Formula; Case; Method; Remark; Result
N-for-O substitution with extra F near the interface of a-SiO2 capping a-InGaZnO4 (model 2); z = 6.4 Å into amorphous InGaZnO4, with z = 0 at interface 1; HISS; "one site in one model; includes a wider rearrangement of the stack; an unsure charge correction; not checked against measurements"; "binding energy of F relative to a free F atom (positive if bound), charge state +3 before and after binding 3.32 eV; E_b(F) at E_F = midgap of a-InGaZnO4 (vs. free F atom, E_b > 0 means bound) 2.23 eV"
Al on Ga's site with added F near the interface of amorphous Al2O3 on amorphous InGaZnO4; 2.2 Å into the amorphous InGaZnO4 from interface 1; HISS; "one site in one model; not checked against measurements"; binding energy of F relative to a free F atom (positive if bound), charge state 0 before and after binding 1.99 eV